Formula	Symmetry	Theory	Reflectivity at 450 nm [%]	Reflectivity at 550 nm [%]	Reflectivity at 633 nm [%]	Reflectivity at 650 nm [%]
Ni5PdZn6	Cmmm	DFT (r2SCAN)	45	58	61	61
tetragonal Al2ZnAgLa	I-4m2	DFT (r2SCAN)	56	54	50	49